Calculated properties

With hybrid DFT (HSE06), we obtain for B_Si accompanied by added H near the interface of an a-SiO2 layer on a-InGaZnO4 (model #2) (3.0 Å from interface 1 on the amorphous SiO2 side) (remark: one site in one model; includes a wider rearrangement of the stack; not checked against measurements) a defect passivation energy, H2 molecule reference, mid-gap Fermi level of amorphous InGaZnO4 (negative = energy released) of -2.76 eV.